DFT results

α-cristobalite SiO$_2$ (101) with silanol number α$_{OH}$ = 4.9 nm⁻² (single silanols), surface O atom (bonded to Si, and to Hf of the adsorbate; 0.4 Å below the adsorbate-free surface's top heavy atom) beside the adsorbed product of the step O-Hf(OEt)3* + H2O → O-Hf(OH)(OEt)2* + EtOH (earlier: Hf(OEt)4 monomer binds at O-H and loses OEt as EtOH), coverage 0.61 × 10¹⁴ cm⁻²
functional: r²SCAN ΔSCF on r²SCAN+rVV10 geometries
remark: its lab check passed, but had no case like this; the product may have lower forms
oxygen 1s ionisation energy referred to the adsorbate-free surface's vacuum level after calibration against a single measured line: 536.96 eV
E$_B$(O 1s) − E$_B$(substrate O 1s): -1.02 eV
ΔBE_initial(O 1s) vs. substrate peak: -0.46 eV
O 1s core-level shift from the substrate line (final-state part only): -0.56 eV

hydroxylated α-Al2O3(0001), with 15.3 bridging OH per nm², O atom (in C8H11O2Si; bonded to C and Si; accepting an H bond from O; one of 2 alike) of the adsorbed product of the step O-H* + SiPh(OMe)3 → O-SiPh(OMe)2* + MeOH, coverage 0.73 per nm²
functional: r²SCAN ΔSCF on r²SCAN+rVV10 geometries
remark: its lab check passed, but had no case like this; the product may have lower forms
oxygen 1s ionisation energy referred to the adsorbate-free surface's vacuum level after calibration against a single measured line: 536.93 eV
E$_B$(O 1s) − E$_B$(substrate O 1s): 2.69 eV
ΔBE_initial(O 1s) vs. substrate peak: 2.06 eV
O 1s core-level shift from the substrate line (final-state part only): 0.63 eV

HfO$_2$(-111) (monoclinic, hydroxylated, 2.3 terminal OH nm⁻² + 2.3 bridging OH nm⁻²), surface O atom (bonded to Hf, and to Mo of the adsorbate; accepting an H bond from O; 0.1 Å above the adsorbate-free surface's top heavy atom) beside the adsorbed product of the step O-H* + MoO2Cl2 → O-MoO2Cl* + HCl, coverage 0.76 × 10¹⁴ cm⁻²
functional: HSE06 ΔSCF on r²SCAN+rVV10 geometries
remark: its lab check passed, but had no case like this; the product may have lower forms
oxygen 1s ionisation energy referred to the adsorbate-free surface's vacuum level after calibration against a single measured line: 536.37 eV
E$_B$(O 1s) − E$_B$(substrate O 1s): 1.17 eV

InGaZnO$_4$ (amorphous, 6.9 surface OH per nm²), surface O atom (bonded to Ga, and to W of the adsorbate; 0.6 Å below the adsorbate-free surface's top heavy atom) beside the adsorbed product of the step O-WF5* + H2O → O-WF4(OH)* + HF (earlier: WF6 binds at O-H and loses F as HF), coverage 0.86 × 10¹⁴ cm⁻²
functional: r²SCAN ΔSCF on r²SCAN+rVV10 geometries
remark: its lab check passed, but had no case like this; one small patch, and a learned potential made the glass; the surface is metastable, as it has a lower form; the product may have lower forms
oxygen 1s ionisation energy referred to the adsorbate-free surface's vacuum level after calibration against a single measured line: 536.51 eV
E$_B$(O 1s) − E$_B$(substrate O 1s): 1.96 eV
ΔBE_initial(O 1s) vs. substrate peak: 1.62 eV
O 1s core-level shift from the substrate line (final-state part only): 0.34 eV